formula, case, theory, remark, result
reaction CoCp(CO)2* → CoCp(CO)* + CO* on Co/Si-terminated CoSi2(110), -, r2SCAN+rVV10//rev-vdW-DF2, this method puts whole depositions too far uphill, ΔE_rxn (species adsorbed separately) -1.34 eV
bare Pd(111) surface, "C atom (bonded to H and 2 O) of intact adsorbed HCOOH, coverage 0.95 per nm²", r2SCAN on r2SCAN+rVV10 geometries, -, "ground-state Bader charge of C 1.62 e; QTAIM charge of C in the presence of the core hole, including the hole's charge 0.38 e; gain in QTAIM electron population of the adsorbate due to the core hole (exaggerates the charge transfer) 0.85"
h-BN, "magnesium–nitrogen complex (MgB–NB), at the measured lattice, charge +2, spin 1/2, about C1 symmetry, nucleus: Mg with 4 N at 1.94 to 2.11 Å, part of the defect, 1.97 Å from the atom with the most spin", r2SCAN on HSE06 geometries, the isotropic part lacks core polarization, ²⁵Mg isotropic hyperfine coupling constant 6.51 MHz; ²⁵Mg axial hyperfine parameter b (A∥ = a + 2b) -0.59 MHz
"GaN (wurtzite), Be content 12.5% and Sn content 12.5% of cation sites", "stress-free, one quasi-random Ga36Be6Sn6N48 cell, lowest unconstrained path found for polarization reversal in 48 formula units", r2SCAN+rVV10, not checked against measurements, ferroelectric switching barrier 109.9 meV per formula unit